First-principles data

r²SCAN+rVV10 run on strontium tin selenide (Sr2SnSe4) (P21/m, monoclinic) finished: number of electrons in occupied 5s states per Sn atom = 1.2, occupied Sn 5s band centre relative to the VBM = -8.27 eV, number of electrons in occupied 5p states per Sn atom = 2.2, number of electrons in occupied 4p states per Se atom = 5.0, occupied Se 4p band centre relative to the VBM = -1.92 eV
DFT (r2SCAN) run on lanthanum zirconium phosphide (LaZrP2) (R-3m, rhombohedral) finished: number of electrons in occupied 5d states per La atom = 2.1, number of electrons in occupied 4f states per La atom = 0.2, La 4f-band center vs. EF (occupied states) = -2.04 eV, number of electrons in occupied 4d states per Zr atom = 2.8, number of electrons in occupied 3p states per P atom = 3.8, P 3p-band center vs. EF (occupied states) = -3.12 eV
DFT (r2SCAN) run on sodium zinc fluoride (Na6ZnF8) (Fm-3m, cubic) finished: number of electrons in occupied 3d states per Zn atom = 10, occupied Zn 3d band centre relative to the VBM = -2.69 eV, number of electrons in occupied 2p states per F atom = 5.8, occupied F 2p band centre relative to the VBM = -1.83 eV
r²SCAN+rVV10 run on PaTe2Cl2 (C2/m, monoclinic) finished: number of electrons in occupied 6d states per Pa atom = 2.5, number of electrons in occupied 5f states per Pa atom = 1.7, Pa 5f-band center vs. EF (occupied states) = -1.66 eV, number of electrons in occupied 5s states per Te atom = 1.8, Te 5s-band center vs. EF (occupied states) = -11.14 eV, number of electrons in occupied 5p states per Te atom = 4.1
DFT (r2SCAN) run on Ba2Pt4ZnIn3 intermetallic (P-4m2, tetragonal) finished: number of electrons in occupied 5s states per In atom = 1.4, In 5s-band center vs. EF (occupied states) = -5.78 eV, number of electrons in occupied 5p states per In atom = 2.2, In 5p-band center vs. EF (occupied states) = -3.04 eV
DFT (r2SCAN) run on Ti5NbBi2 (P-4m2) finished: number of electrons in occupied 6p states per Bi atom = 3.7, Bi 6p-band center vs. EF (occupied states) = -4.08 eV
DFT (r2SCAN) run on La12GaSi5 (Immm) finished: number of electrons in occupied 5d states per La atom = 2.2, La 5d-band center vs. EF (occupied states) = -1.42 eV, number of electrons in occupied 4f states per La atom = 0.1, La 4f-band center vs. EF (occupied states) = -1.14 eV, number of electrons in occupied 4s states per Ga atom = 1.3, Ga 4s-band center vs. EF (occupied states) = -5.55 eV
DFT (r2SCAN) run on Mn5GeSi2 (Amm2, orthorhombic) finished: number of electrons in occupied 3d states per Mn atom = 5.8, Mn 3d-band center vs. EF (occupied states) = -2.51 eV, number of electrons in occupied 4s states per Ge atom = 1.4, Ge 4s-band center vs. EF (occupied states) = -9.89 eV, number of electrons in occupied 4p states per Ge atom = 3.2, Ge 4p-band center vs. EF (occupied states) = -4.29 eV
DFT (r2SCAN) run on niobium oxide (NbO2) (C2/m, monoclinic) finished: number of electrons in occupied 4d states per Nb atom = 2.9, Nb 4d-band center vs. EF (occupied states) = -5.27 eV, number of electrons in occupied 2p states per O atom = 4.8, O 2p-band center vs. EF (occupied states) = -5.96 eV
DFT (r2SCAN) run on Mg2Pd3Cu (P4/mmm) finished: number of electrons in occupied 4d states per Pd atom = 9.6, Pd 4d-band center vs. EF (occupied states) = -3.18 eV, number of electrons in occupied 3d states per Cu atom = 9.8, Cu 3d-band center vs. EF (occupied states) = -2.20 eV
DFT (r2SCAN) run on ScMgZrIr intermetallic (F-43m, cubic) finished: number of electrons in occupied 3d states per Sc atom = 1.9, Sc 3d-band center vs. EF (occupied states) = -2.27 eV, number of electrons in occupied 4d states per Zr atom = 3.4, Zr 4d-band center vs. EF (occupied states) = -2.18 eV, number of electrons in occupied 5d states per Ir atom = 8.0, Ir 5d-band center vs. EF (occupied states) = -3.11 eV
r²SCAN+rVV10 run on mercury zinc indium iodide (HgZn2In2I6) (P-1, triclinic) finished: number of electrons in occupied 5d states per Hg atom = 10, occupied Hg 5d band centre relative to the VBM = -5.77 eV, number of electrons in occupied 3d states per Zn atom = 10, occupied Zn 3d band centre relative to the VBM = -7.08 eV, number of electrons in occupied 5s states per In atom = 1.9, occupied In 5s band centre relative to the VBM = -3.12 eV
DFT (r2SCAN) run on potassium osmium oxide (K2OsO4) (C2/m, monoclinic) finished: number of electrons in occupied 3p states per K atom = 6.0, occupied K 3p band centre relative to the VBM = -13.90 eV, number of electrons in occupied 5d states per Os atom = 5.1, occupied Os 5d band centre relative to the VBM = -6.20 eV, number of electrons in occupied 2p states per O atom = 4.9, occupied O 2p band centre relative to the VBM = -4.66 eV
DFT (r2SCAN) run on LaNiSb (I41md) finished: number of electrons in occupied 5d states per La atom = 2.1, La 5d-band center vs. EF (occupied states) = -2.37 eV, number of electrons in occupied 4f states per La atom = 0.2, La 4f-band center vs. EF (occupied states) = -1.58 eV, number of electrons in occupied 3d states per Ni atom = 9.0, Ni 3d-band center vs. EF (occupied states) = -1.54 eV
DFT (r2SCAN) run on FePd8Au2 intermetallic (C2/m, monoclinic) finished: number of electrons in occupied 3d states per Fe atom = 6.3, Fe 3d-band center vs. EF (occupied states) = -4.16 eV, number of electrons in occupied 4d states per Pd atom = 9.3, Pd 4d-band center vs. EF (occupied states) = -2.53 eV, number of electrons in occupied 5d states per Au atom = 9.7, Au 5d-band center vs. EF (occupied states) = -4.09 eV
DFT (r2SCAN) run on La6RuAg2 (P21/c) finished: number of electrons in occupied 4d states per Ag atom = 9.7, Ag 4d-band center vs. EF (occupied states) = -5.14 eV